Computed values

- Ru$_{2}$VO$_{4}$F$_{2}$ (Pmn2$_{1}$): r2SCAN+U ferromagnetic stabilization energy relative to the lowest competing magnetic order -23 meV per magnetic atom
- MnNiCu2Al2 (P4/mmm): r2SCAN ferromagnetic stabilization energy relative to the lowest competing magnetic order -15 meV per magnetic atom
- Cu$_{2}$MnSnO$_{4}$ (C2/m): r2SCAN+U ferromagnetic stabilization energy relative to the lowest competing magnetic order -6 meV per magnetic atom
- SrBiCoSbO$_{6}$ (R3): r2SCAN+U ferromagnetic stabilization energy relative to the lowest competing magnetic order -7 meV per magnetic atom
- Mo$_{3}$TcO$_{11}$ (Cm): r2SCAN+U ferromagnetic stabilization energy relative to the lowest competing magnetic order -166 meV per magnetic atom
- FeNi$_{2}$Sn$_{3}$ (Cmmm): r2SCAN ferromagnetic stabilization energy relative to the lowest competing magnetic order -104 meV per magnetic atom
- NiFe$_{2}$O$_{4}$ (Imma): r2SCAN+U ferromagnetic stabilization energy relative to the lowest competing magnetic order -187 meV per magnetic atom
- Nb$_{2}$V$_{4}$O$_{9}$ (P$\bar{3}$c1): r2SCAN ferromagnetic stabilization energy relative to the lowest competing magnetic order -257 meV per magnetic atom
- Ti$_{7}$Mn$_{2}$Cu$_{3}$O$_{2}$ (Imma): r2SCAN ferromagnetic stabilization energy relative to the lowest competing magnetic order -118 meV per magnetic atom
- BaAlO2(O2) (P1): r2SCAN ferromagnetic stabilization energy relative to the lowest competing magnetic order -7 meV per magnetic atom
- Y$_{2}$BeSi$_{2}$ (Amm2): r2SCAN ferromagnetic stabilization energy relative to the lowest competing magnetic order 13 meV per magnetic atom
- Cu$_{2}$MnHfS$_{4}$ (Pc): r2SCAN+rVV10 ferromagnetic stabilization energy relative to the lowest competing magnetic order -29 meV per magnetic atom
- FePO$_{4}$ (C2): r2SCAN+U ferromagnetic stabilization energy relative to the lowest competing magnetic order -8 meV per magnetic atom
- Y4MnN5 (C2/m): r2SCAN ferromagnetic stabilization energy relative to the lowest competing magnetic order -247 meV per magnetic atom
- BiFe2SbO6 (Cmc21): r2SCAN+U ferromagnetic stabilization energy relative to the lowest competing magnetic order -165 meV per magnetic atom
- Fe3GaAl2 (C2/m): r2SCAN ferromagnetic stabilization energy relative to the lowest competing magnetic order -127 meV per magnetic atom